Computed values

[r²SCAN] CaCoSi2 (#63): volume = 16.4 A^3/atom
[r²SCAN] trititanium aluminide (Ti3Al) (#59): 11 component of the elastic stiffness tensor in Voigt notation = 236 GPa, 12 component of the elastic stiffness tensor in Voigt notation = 61.6 GPa, 13 component of the elastic stiffness tensor in Voigt notation = 67.4 GPa, 22 component of the elastic stiffness tensor in Voigt notation = 209 GPa, 23 component of the elastic stiffness tensor in Voigt notation = 58.9 GPa, 33 component of the elastic stiffness tensor in Voigt notation = 165 GPa